{"compound": "amorphous indium gallium zinc oxide with an atomic ratio of In:Ga:Zn = 1:3:6", "system": "O atom (bonded to 3 Zn; 3.23 Å from the defect) at an O vacancy (charge 0; the missing O was bonded to 2 Ga and 2 Zn; nearest metals Ga at 1.4 Å, Ga at 1.6 Å, Zn at 2.1 Å, Zn at 2.5 Å and Zn at 3.3 Å)", "method": "r2SCAN meta-GGA", "remark": "not checked against measurements; a learned potential made the glass; with the core hole its sign may differ", "initial-state oxygen 1s core-electron binding energy minus its mean value in the film without defects [eV]": -0.74, "O 1s BE shift (initial state only, same atom, defective minus pristine) [eV]": 0.12}